First-principles data

Formula & Space group & Case & Theory & Mean electron effective mass [m_e] \\
\hline
ScInSi2O7 & C2 & +1% biaxial strain in the (010) plane & r2SCAN+rVV10 & 0.52 \\